{"compound": "LiBiTi2O6", "space_group": "Pmm2", "system": "+2.4% uniaxial strain along [100]", "method": "PBE", "remark": "doubtful", "m_e* [m₀]": 1.40}
{"compound": "MnTi2O5", "space_group": "#63", "method": "PBE+U", "magnetic moment [Bohr magnetons per atom]": 0.00}
{"compound": "4H-silicon carbide", "system": "at 10 GPa", "method": "GW (G0W0@PBEsol)", "calculated electronic band gap [eV]": 3.09, "observed": "SiC (4H, P63mc) at ambient pressure: band gap = 3.23 eV (approximate)"}
{"compound": "Zn2NiO3", "space_group": "#164", "system": "-1% biaxial strain in the (0001) plane", "method": "PET-OMat-S (machine-learned potential)", "average volume per atom [Å3/atom]": 9.8}
{"compound": "B3 aluminum antimonide", "method": "PBE", "K_0 [GPa]": 49, "observed": "bulk modulus = 59.2 GPa"}
{"compound": "MnZn", "space_group": "Pm-3m", "method": "r2SCAN", "remark": "not the ground state", "average DOS within approximately ±0.2 eV of the Fermi level [states/eV per atom]": 0.587, "average electron speed at the Fermi level [10⁵ m/s]": 4.680, "spin polarization near the Fermi level [%]": -47.14, "largest local magnetic moment (spin contribution) [Bohr magnetons]": 3.583, "observed": "Mn0.50Zn0.50 (alloy, β1, CsCl type, Pm-3m): ordered moment = 3.4 μB (for Mn, canted, total Mn moment, neutron diffraction)"}
{"compound": "forsterite (magnesium orthosilicate)", "space_group": "#62", "method": "HSE06@PBE", "calculated E_g^dir [eV]": 6.636, "observed": "band gap = 7.8 eV (forsterite)"}
{"compound": "HfP2S6", "space_group": "#43", "method": "r2SCAN", "remark": "doubtful", "m_e* [m₀]": 1.84}